Computed values

At the r2SCAN+SOC level, WSb2S (space group C2/m) (remark: doubtful: it includes the strain energy of another functional's geometry) shows a formation energy of -0.28 eV per atom.

At the r2SCAN meta-GGA level, SnTi2N (space group R3m) shows a formation energy of -1.15 eV per atom.

According to r2SCAN meta-GGA, ordered Ir2Si0.25Ge0.75 (space group Pm) has a formation energy of -0.19 eV per atom.

At the r2SCAN meta-GGA level, Al3Ga2NP4 (space group P1) shows a formation energy of -0.71 eV per atom.